Computed values

crystal, system, theory, remark, quadrupole coupling C_Q of ¹⁷O [MHz]
low-density amorphous InGaZnO4 (5.24 g/cm³), "O atom (bonded to 1 In, 1 Ga and 1 Zn; 2.82 Å from the defect) at an O vacancy holding two H (charge +2; as one H on metal and a hydroxyl; the missing O was bonded to 2 Ga and 1 Zn; nearest metals Ga at 1.8 Å, Zn at 2.0 Å, Ga at 2.7 Å, Zn at 3.1 Å and Zn at 3.6 Å)", LAK on r2SCAN geometries, such values missed their lab check; a learned potential made the glass, 5.23